Computed values

compound	symmetry	system	method	average linear CTE (300–1600 K, MD with a universal MLIP) [ppm/K]
CaMnO3	R-3c	temperature: 1600	PET-OMat	25.5